[hybrid DFT (HSE06)] B2 PdAl (No. 221), +2.4% biaxial strain in the (001) plane, other dimensions held: theoretical band gap = 0.0 eV
[HISS] hexagonal Mn2 N1 (No. 194), at 6 GPa: softest optical mode frequency at q = 0 (negative if unstable) = 150.1 cm^-1
[DFT (r2SCAN)] monoclinic Cd1 Mg1 S4 Zn2 (No. 8), +1.6% biaxial strain in the (001) plane: energy relative to the unstrained structure = 3.004 meV/atom, mean in-plane normal stress in the tension-positive convention = 1.374 GPa
[HSE03] cubic Co2 Cu1 Nb1 (No. 225) (remark: doubtful: a missing or small moment may come from starting with too little spin, or none): volume = 12 Å^3/atom
[MACE-MPA-0 (machine-learned potential)] cubic Fe1 V3 (No. 223): ΔHf = -0.2 eV/atom
[DFT (r2SCAN)] InGa2AlSb4 (I-4), +2% uniaxial strain along [110]: mean ε_trans = -0.488 %
[AM05] BiInO3 (Pna21), +1.2% biaxial strain in the (001) plane: theoretical lowest direct band-gap energy E_dir = 2.975 eV
[DFT-PBEsol] ScPtAgIn (F-43m) (remark: doubtful: two programs disagree under PBEsol): ρ(300 K) = 25 uOhm cm
[DFT-PBEsol] tetragonal Sn1 Te4 Zn3 (No. 121): ΔHf = -0.2 eV/atom
[DFT-PBEsol] triclinic Ba4 Ge3 O12 Si1 (No. 1): average high-frequency dielectric constant = 3.274, long-wavelength index of refraction (isotropic average) = 1.809
[DFT (r2SCAN)] wurtzite BeO (No. 186), -1% uniaxial strain along [1-100]: energy relative to the unstrained structure = 0.906 meV/atom, σ_uniaxial (tensile > 0) = -4.245 GPa
[DFT (LDA)] Zr2CN (R-3m): volume = 12 Å^3/atom
[DFT-PBEsol] orthorhombic Al2 N3 Sc1 (No. 71): volume = 9 Å^3/atom
[DFT (r2SCAN)] orthorhombic Nb3 Pt2 V3 (No. 25), on the lattice of Ta3Nb3Pt2: mean distance to the closest neighbouring atom = 2.646 angstrom, average nearest-neighbor distance at the 14-coordinate V site = 2.999 angstrom
[SCAN] tetragonal ordered BeS0.5Se0.5 (No. 115), +1% biaxial strain in the (100) plane: volume = 16 Å^3/atom
[DFT-PBEsol] rhombohedral Mo1 N1 (No. 160): basal-plane ρλ = 5.139 10⁻¹⁶ Ω m², (ρλ)_c = 39.52 10⁻¹⁶ Ω m²